Calculated properties

| crystal | system | theory | remark | energy of the pre-reaction complex relative to the gas-phase molecule and the bare glass [eV] |
|---|---|---|---|---|
| vitreous As2Se3 | reaction Se-Se + HF → Se-F + H-Se of one molecule with one Se-Se bond, representative site, Se–Se bond 2.33 Å, attacked Se bound to 1 Se and 1 As, leaving Se bound to 1 Se and 1 As at 103° to the bond | PBE0-D3(BJ) on r2SCAN+rVV10 geometries | not checked against measurements; a learned potential made the glass | -0.44 |